DFT results

compound & symmetry & case & theory & remark & result \\
\hline
ordered Mg$_{0.5}$Hg$_{0.5}$S & Cm & (010) surface, 9.4 Å thick layer & HSE & doubtful: the cell's symmetry or starting geometry may have kept it from a lower structure & calculated lowest direct band-gap energy E$_{dir}$ 2.340 eV \\
S$_4$Se$_2$TaW$_2$ & Cm & neutral Se vacancy (next to 1 Ta and 2 W), supercell of 27 atoms & GGA-PBEsol & - & electronic density of states near the Fermi level (within about 0.4 eV) 0.404 states/eV per atom \\
Ag$_2$Au & Fddd & Cd on the Ag site (next to 8 Ag and 4 Au), on 1 of 16 sublattice sites & r²SCAN & - & energy of substitution -0.3 eV \\
InMg$_3$Pd$_2$ & P4/mmm & (110) surface, 6.6 Å thick layer & r²SCAN+SOC & - & electronic density of states near the Fermi level (within about 0.2 eV) 0.281 states/eV per atom \\